LaRuSi2 (001) [#11], Si termination above La | DFT (r2SCAN) | work function φ 4.2 eV
LaAuSn [P63mc], (10-12) surface, ending in Au over Sn and 2 La | DFT (r2SCAN) | work function φ 3.4 eV
V4C3 [Cmmm], (110) surface, ending in 2 V over 2 C | DFT (r2SCAN) | work function φ 4.7 eV
AlSe3Y (20-1) [#6], AlSe (out of AlSe2) termination above Se | r2SCAN+rVV10 | work function φ 5.1 eV